Computed values

solid-phase SbCl$_{5}$, molecular crystal, space group C2221
functional: rev-vdW-DF2
remark: this method missed its lab check on differences between like compounds; this functional's sublimation energies depend on the pseudopotentials
static sublimation energy without vibrational contributions: 62.0 kJ mol⁻¹
enthalpy of sublimation at 298 K: 57.1 kJ mol⁻¹
static sublimation energy without molecular relaxation: 62.2 kJ mol⁻¹
energy of the gas-phase optimised molecule relative to the isolated molecule in its crystal conformation: -0.2 kJ mol⁻¹